Calculated properties

Task: estimate the r²SCAN with semicore states result for an O atom (bonded to 1 In, 1 Ga and 2 Zn at 1.86 to 2.25 Å) in amorphous multicomponent oxide with In, Ga and Zn cations in a mole ratio of 1:3:2 (no defects, quench #1) (remark: such values missed their lab check; a learned potential made the glass).
Answer: ¹⁷O QCC (C_Q) 2.67 MHz

Q: What does r²SCAN+rVV10 give for the reaction aniline → C6H6N* + H* (by C-H scission) on Co(0001) with 1 ML of H in fcc hollow sites (0.84 nm² surface unit cell) (remark: this method missed its lab check on barriers)?
A: The transition-state energy relative to the adsorbed state is 2.28 eV and the apparent activation energy relative to the separated reactants is 1.57 eV.

Task: estimate the r²SCAN+rVV10 result for one CO molecule in Si46N32C26H28 model of a-SiCN:H at 21 at% H (at the bottleneck of one simulation cell, in a ring of 9 Si, 4 C and 5 N atoms, centered 1.4 Å from the nearest atom of the unperturbed glass, shortest contact O–H 1.93 Å) (remark: the glass is a bond-switching model; for the intact gas, which may also react with the glass).
Answer: hop length 5.5 Å, maximum host-atom displacement between the endpoints of the migration step 0.3 Å, activation energy for that single hop out of the shallower well (coarser computational settings) 1.43 eV and diffusion barrier of that individual hop from its more stable site, with coarser settings 1.96 eV

Task: estimate the r²SCAN + Boltzmann transport result for MnP-structured NiSi(010) with 1 C adatom/cell (114 Å² surface supercell) (remark: this method missed its lab check on pure metals).
Answer: degree of diffuse electron scattering, 1 - p (0 when purely specular) 0.795, (ρ_film − ρ0)·t/2 for a thick film with two identical surfaces, averaged over current directions 17.23 μΩ cm nm, resistivity increase due to surface scattering times film thickness, per surface, for thick films carrying current along [100] 13.83 μΩ cm nm, resistivity increase due to surface scattering times film thickness, per surface, for thick films carrying current along [001] 20.64 μΩ cm nm, diffuse scattering cross section per defect 45.7 Å² and surface-defect resistivity increase times thickness, referred to the clean surface, per 1 nm⁻² of defects 9.92 μΩ cm nm